Computed values

Co3Se4 (11-22) in P-31m, trigonal
functional: DFT-r2SCAN
work function: 5.30 eV

Mn3Ir (10-10) in P6_3/mmc, hexagonal
functional: DFT-r2SCAN
work function: 4.35 eV

IrAl2 (111) in Fm-3m, cubic
functional: DFT-r2SCAN
work function: 4.27 eV

Sc2BiTe (11-28) in P6_3/mmc, hexagonal
functional: DFT-r2SCAN
work function: 3.53 eV

InGaGe2Te (112) in Imma, orthorhombic
functional: r²SCAN+rVV10
work function: 4.67 eV

U2Ir3Zn (0001) in P6_3/mmc, hexagonal
functional: DFT-r2SCAN
work function: 3.19 eV

KIn3 (100) in I-4m2, tetragonal
functional: DFT-r2SCAN
work function: 3.43 eV

HfNbC2 in R-3m, (10-14) surface
functional: DFT-r2SCAN
work function: 3.57 eV